Simulation summary

We ran harmonic transition-state theory on r²SCAN+rVV10//rev-vdW-DF2 on the reaction ZrF* + H* → Zr* + HF* on Al-terminated D023-ZrAl3(110) (remark: the same calculation in rev-vdW-DF2 missed its lab check on barriers; the saddle is only one stage's, and another may be higher; DFT didn't follow the whole path) and found that its log10 of the forward rate constant in s⁻¹ (200 °C, per site at unit coverages) is -16.5, its log10 of the forward rate constant in s⁻¹ (300 °C, per site at unit coverages) is -11.3, its log10 of the forward rate constant in s⁻¹ (400 °C, per site at unit coverages) is -7.7 and its log10 of the backward rate constant in s⁻¹ (300 °C, per site at unit coverages) is 12.4. We ran HSE06 ΔSCF on r²SCAN+rVV10 geometries on a surface Al atom (bonded to 3 N and F; 1.8 Å below the adsorbate-free surface's top heavy atom) beside intact adsorbed HCl on AlN(0001) surface with three F atoms per four surface Al atoms (adsorption density 1.00 nm⁻²) (remark: its lab check passed, but had no case like this; the slab has an unscreened polarization field; the slab's own field lowers the top's lines by roughly 0.55 eV against the substrate's; its calibration, in a metal, may not carry over; at best metastable, as a reacted form is lower; a bond of the surface opens) and found that its core-level Al 2p3/2 binding energy (from the vacuum level of the adsorbate-free surface, calibrated to one measured line) is 81.20 eV. We ran r²SCAN on a Zn atom (bonded to 4 O; 2.49 Å from the defect) (the higher in shift of 2 such) at interstitial H (charge +1; as a hydroxyl; nearest metals Zn at 2.4 Å, Zn at 2.5 Å, Zn at 2.5 Å, Ga at 3.0 Å and Zn at 3.0 Å) in amorphous gallium-zinc oxide (1:1 Ga:Zn) (remark: not checked against measurements; a learned potential made the glass; without the cell's charged background, about 0.2 eV higher per unit of positive charge; with the core hole its sign may differ) and found that its initial-state Zn 1s binding-energy shift (relative to its element's mean in the defect-free film) is -0.09 eV and its initial-state Zn 1s binding-energy shift (relative to the same atom without the defect) is 0.47 eV. We ran HISS on interstitial F near the a-Al₂O₃/a-InGaZn₄O₇ interface (distance to interface 1 = 5.3 Å, in a-Al₂O₃, CN(Al) = 2 at q = +1, CN(Al) = 1 at q = -1) (remark: one site in one model; includes a wider rearrangement of the stack; involves a charge at which the stack's own anions bond to each other; its depth differs with its charge; the same calculation in HSE06 missed its lab check) and found that its transition level above valence band of amorphous InGaZn4O7 (+1/-1) is 1.44 eV. We ran PBEsol ΔSCF on r²SCAN+rVV10 geometries on a surface Ir atom (bonded to 9 Ir, and to F of the adsorbate; level with the adsorbate-free surface's top heavy atom; Ir-Ir 2.69 to 2.75 Å, Ir-adsorbate F 1.94 Å) beside the adsorbed product of the step WF6 → WF5* + F* on bare Ir(111) surface (adsorption density 0.98 nm⁻²) (remark: its lab check passed, but had no case like this; the product may have lower forms) and found that its core-level Ir 4f7/2 binding energy (from the Fermi level, calibrated to one measured line) is 60.96 eV and its core-level Ir 4f7/2 binding-energy shift (relative to the substrate's own line) is 0.15 eV. We ran rev-vdW-DF2 on the reaction RhCl(PF3)2* → RhCl(PF3)* + PF3* on Rh(111) precovered with 10.2 O per nm² (1.57 nm² cell) (remark: the barrier may be too high, as the path starts above the reactants' lowest state) and found that its Rh-F distance in the transition state (breaking bond) is 2.85 Å, its magnitude of the transition state's imaginary frequency (rigid slab) is 39 cm-1, its net Bader charge on the adsorbate in the transition state is 0.37 e and its zero-point correction to the forward barrier is -0.02 eV. When Mo(C6H6)2 adsorbed on Si-terminated tetragonal MoSi2(112) precovered with 3.6 N(CH3)2 per nm² (1.65 nm² cell) is calculated with rev-vdW-DF2, the net Bader charge on the adsorbate is 0.16 e, the work function change on adsorption is -0.41 eV and the highest harmonic wavenumber of the adsorbate is 3096 cm-1. We ran HSE06 + a hydrogenic model with r²SCAN's band mass on a silver interstitial in zinc-blende aluminum phosphide [F-43m] (remark: a lower state may be missing; less sure for a partly filled d or f shell; this method missed its lab check) and found that its transition level above valence band (+1/0) is 2.23 eV and its transition level below conduction band (+1/0) is 0.05 eV.